Simulation summary

Compound & System & Method & Remark & Electron affinity (EA) [eV] \\
\hline
ZrPI & two-dimensional structure, +1% biaxial strain in its plane & DFT (PBEsol) & doubtful & 4.80 \\